{"formula": "Cd2HgS2Te(11-20) surface", "sg": "No. 156", "case": "film thickness 8.6 Å", "xc": "DFT-r2SCAN", "remark": "doubtful", "shortest interatomic distance [Å]": 2.466}
{"formula": "arsenopyrite (iron sulfarsenide)", "xc": "DFT-PBEsol", "shortest interatomic distance [Å]": 2.170}
{"formula": "RuCoGeSi", "sg": "P21", "xc": "DFT-PBEsol", "shortest interatomic distance [Å]": 2.332}
{"formula": "thortveitite-type indium disilicate", "xc": "DFT-PBEsol", "shortest interatomic distance [Å]": 1.619}
{"formula": "rocksalt silver(I) chloride(001) surface", "case": "film thickness 16.8 Å", "xc": "DFT-PBE", "remark": "doubtful", "shortest interatomic distance [Å]": 2.746}
{"formula": "CuMgS2", "sg": "C2/m", "xc": "DFT-PBEsol", "shortest interatomic distance [Å]": 2.299}
{"formula": "Ba2LaNbO6", "sg": "No. 12", "xc": "DFT-PBEsol", "shortest interatomic distance [Å]": 2.001}
{"formula": "AlB3N3P", "sg": "No. 8", "xc": "DFT-PBEsol", "shortest interatomic distance [Å]": 1.395}
{"formula": "FeCo4", "sg": "No. 12", "xc": "DFT-PBEsol", "shortest interatomic distance [Å]": 2.429}
{"formula": "Ru2Ir", "sg": "No. 12", "xc": "DFT-PBE", "shortest interatomic distance [Å]": 2.628}
{"formula": "monoclinic Nb6C5", "sg": "C2/m", "xc": "DFT-PBEsol", "shortest interatomic distance [Å]": 2.101}
{"formula": "HfTiGeSi3", "sg": "No. 5", "xc": "DFT-PBEsol", "shortest interatomic distance [Å]": 2.582}
{"formula": "HfTiN2", "sg": "No. 12", "xc": "DFT (LDA)", "shortest interatomic distance [Å]": 2.104}
{"formula": "CsReN2F2", "sg": "No. 15", "xc": "DFT-PBEsol", "shortest interatomic distance [Å]": 1.736}
{"formula": "InGa5P6", "sg": "Cm", "xc": "DFT-PBEsol", "shortest interatomic distance [Å]": 2.340}
{"formula": "BiS2", "sg": "C2/m", "xc": "DFT-r2SCAN", "shortest interatomic distance [Å]": 2.055}
{"formula": "titania-B", "xc": "DFT (LDA)", "shortest interatomic distance [Å]": 1.758}
{"formula": "CaSb2 (calcium diantimonide)", "sg": "No. 11", "xc": "DFT-PBE", "shortest interatomic distance [Å]": 2.994}
{"formula": "HfZrO4 (HZO)", "sg": "No. 14", "xc": "DFT-PBE", "shortest interatomic distance [Å]": 2.091}
{"formula": "TaGaAs", "sg": "No. 5", "xc": "DFT-PBEsol", "shortest interatomic distance [Å]": 2.573}
{"formula": "RuNi7Si4", "sg": "C2/m", "xc": "DFT-PBEsol", "shortest interatomic distance [Å]": 2.242}
{"formula": "Ru2GeSi", "sg": "No. 4", "xc": "DFT-PBE", "shortest interatomic distance [Å]": 2.408}
{"formula": "NbVC", "sg": "P21/m", "xc": "DFT-PBEsol", "shortest interatomic distance [Å]": 2.037}
{"formula": "chalcopyrite AgGaSe2", "sg": "I-42d", "case": "(110) surface, 6.3 Å film", "xc": "DFT-PBEsol", "remark": "doubtful", "shortest interatomic distance [Å]": 2.314}